TlCdF$_{2}$Br (P4mm, no. 99), 2D sheet, 1 layer thick / HSE12s (remark: doubtful) / E$_{vac}$ − E$_{VBM}$ 3.16 eV
ZnCd5B2P2O14 (P1) / DFT (PBEsol) / effective mass of electrons 0.41 mₑ
PbCd$_{2}$ZnSe$_{4}$ (Cm, no. 8) / r2SCAN meta-GGA / hole eff. mass (directional harmonic avg.) 0.476 mₑ
Sn$_{5}$Ge$_{7}$ (P2, no. 3), neutral $\mathrm{Vac_{Ge}}$ defect (site 1 of 4), supercell of 24 atoms / r2SCAN meta-GGA / electronic DOS in a window of about ±0.4 eV centered on the Fermi energy 0.249 states/eV per atom
Hf3RuPd2, (110) film, about 9 Å thick, with Pt for the outermost Pd / DFT (PBEsol) / electronic DOS in a window of about ±0.2 eV centered on the Fermi energy 0.783 states/eV per atom
zinc-blende GaP (F-43m), Na substituting for Ga, 12.5% Na / r2SCAN meta-GGA / ⟨d$_{NN}$⟩ (dopant site, 4-fold coordination) 2.778 Å / change in average atomic volume 1.056 %
Fe$_{7}$Co (Fm-3m, no. 225) / PBEsol+DMFT (remark: doubtful: the result may owe much to the strain of another method's geometry) / highest long-lived on-site d-electron moment in the paramagnetic (PM) phase 0.717 Bohr magnetons / maximum short-time (τ = 0) d-shell moment 1.953 Bohr magnetons / mass enhancement m*/m 1.972
CuGa2AsSe2 (Cmc21), (010) surface, 3.4 Å film / vdW-DF / E$_{vac}$ − E$_{CBM}$ 3.48 eV
Y$_{6}$RuGa$_{2}$ (P31m, no. 157), neutral $\mathrm{Ru_{Y}}$ defect (12-fold site), supercell of 27 atoms / DFT (PBEsol) (remark: doubtful: the average over energy may be far from the value at the Fermi level itself, and can even change the other way) / electronic DOS in a window of about ±0.4 eV centered on the Fermi energy 0.991 states/eV per atom
ScPd (Pm-3m, no. 221), $\mathrm{Ag_{Pd}}$ defect, 6.25% Ag-doped / EV93 / electronic DOS in a window of about ±0.4 eV centered on the Fermi energy 0.738 states/eV per atom
Cu$_{3}$Ga$_{3}$Se$_{2}$Te$_{4}$ (C2, no. 5), $\mathrm{Ni_{Cu}}$ defect (site 3 of 3), 16.7% Ni-doped / DFT-LDA / net spin magnetization integrated over the cell 1 Bohr magnetons / largest single-site spin moment (m$_{max}$) 0.687 Bohr magnetons
(010)-oriented ZrGeO$_{4}$ surface (P2$_{1}$/c, no. 14), film thickness 4.7 Å / DFT (PBEsol) / E$_{vac}$ − E$_{VBM}$ 7.53 eV
AgAuS$_{2}$ (P2$_{1}$/c, no. 14), $\mathrm{Se_{S}}$ defect (3-fold site), 12.5% Se-doped / PBE0 (remark: doubtful: the k-points may have missed a band edge, or a crossing of bands) / calculated largest E$_{g}$ near the Fermi energy 1.757 eV / calculated electronic gap between occupied and empty levels 1.757 eV
SrSnO3 (Cmcm) / DD-r2SCANH / calculated largest E$_{g}$ near the Fermi energy 5.332 eV / calculated electronic gap between occupied and empty levels 5.332 eV; vs observed: SrSnO3 (Pnma): optical gap 3.88 eV (298 K, direct allowed, undoped sample, UV-visible absorption)
Ba$_{3}$ZnInGe$_{2}$ (C2/c, no. 15) / DFT (PBEsol) / electronic DOS in a window of about ±0.4 eV centered on the Fermi energy 0.623 states/eV per atom / enthalpy of mixing ΔH$_{mix}$ from the Immm end members Ba$_{3}$Zn$_{2}$Ge$_{2}$ and Ba$_{3}$In$_{2}$Ge$_{2}$ 3.877 meV atom⁻¹
Sr$_{2}$CaCu$_{2}$ (P4/mbm, no. 127), neutral $\mathrm{Sr_{Ca}}$ defect, supercell of 30 atoms / r2SCAN meta-GGA / electronic DOS in a window of about ±0.4 eV centered on the Fermi energy 0.626 states/eV per atom
(100)-oriented TiSiC$_{2}$ surface (P-4m2, no. 115), film thickness 4.8 Å / r2SCAN meta-GGA / mean nearest-neighbor separation 1.882 Å / film thickness (nucleus to nucleus) 3.289 Å / smallest interatomic separation 1.804 Å
Co$_{3}$PdNi$_{2}$ (P3m1, no. 156) / MACE-MPA-0 (machine-learned potential) / bulk modulus B$_{0}$ 196 GPa
Ti5Ge2Si (Fmmm), neutral Ti-on-Ge antisite, 32-atom cell / DFT (PBEsol) / electronic DOS in a window of about ±0.4 eV centered on the Fermi energy 0.975 states/eV per atom
Fe$_{4}$Pd$_{5}$ (I4/mmm, no. 139) / PET-OMat-S (machine-learned potential) / ΔH$_{f}$ -0.06 eV atom⁻¹
(001)-oriented Pd$_{5}$S$_{2}$ surface (C2/c, no. 15), film thickness 8.0 Å / DFT (PBEsol) / E$_{surf}$ 0.97 J/m2
Zr$_{3}$Pt (Pm-3n, no. 223) / r2SCAN meta-GGA / V/N 20.1 Å³ per atom
Ba$_{3}$LaO$_{4}$ (P-1, no. 2) / HSE06 hybrid DFT / electronic DOS in a window of about ±0.4 eV centered on the Fermi energy 0.208 states/eV per atom
(110)-oriented Li$_{8}$Pb$_{3}$ surface (C2/m, no. 12), film thickness 4.0 Å / r2SCAN meta-GGA / work function Φ 2.91 eV
Rh3Pd (I4/mmm) / DFT (PBEsol) / ΔH$_{f}$ 0.07 eV atom⁻¹
In$_{4}$Ga$_{4}$P$_{3}$As$_{5}$ (Pm, no. 6), neutral $\mathrm{As_{In}}$ defect (site 4 of 4), relative to the pure elements, supercell of 32 atoms / r2SCAN meta-GGA / energy of formation 1.81 eV
In$_{2}$BSb$_{3}$ (I-4m2, no. 119), $\mathrm{Se_{Sb}}$ defect (next to 2 B), 1 of 15 replaced / r2SCAN meta-GGA / lattice constant c 18.78 Å / change in average atomic volume 0.490 %
NiSe, thin film exposing the (110) face, thickness of about 9 Å, with substitution of the outermost Se by S / BLYP / work function Φ 4.49 eV
(110)-oriented Ti$_{2}$RuNi$_{2}$Al$_{5}$ surface (P4/mmm, no. 123), film thickness 8.2 Å / HSE06 hybrid DFT / electronic DOS in a window of about ±0.2 eV centered on the Fermi energy 0.425 states/eV per atom
CeU$_{3}$B$_{3}$C$_{5}$ (Pmm2, no. 25) / r2SCAN meta-GGA / electronic DOS in a window of about ±0.4 eV centered on the Fermi energy 0.965 states/eV per atom
Zr$_{4}$IrRhCo$_{2}$ (Amm2, no. 38) / BEEF-vdW / V/N 17.6 Å³ per atom
PdAu$_{6}$Sn (P-6m2, no. 187) / DFT-LDA / electronic DOS in a window of about ±0.4 eV centered on the Fermi energy 0.329 states/eV per atom